First-principles data

PET-MAD-S 1.6 (machine-learned potential) predicts that a Te-for-P substitution (Te$_{P}$) in trigonal Br1 P1 Zn2 (P3m1, no. 156) (1 in every 9 substituted) has an energy of substitution of 0.21 eV.

GGA-PBEsol predicts that InGaTe2 (R-3m) has a density of states within about 0.4 eV of the Fermi energy of 0.399 states/eV per atom.